Simulation summary

We ran r²SCAN on one impact of a neutral 25 eV N atom on rearranged form of bare β-Si3N4(0001) (incident along the normal, on a line that passes 1.78 Å from N 0.8 Å below the top and 0.46 Å from Si 1.9 Å below the top, slab at 0 K, at the moment of the greatest force on the projectile) (remark: not checked against measurements; one trajectory, not a mean) and found that its potential energy U, with U = 0 for the slab at rest and the projectile infinitely far away is 16.04 eV.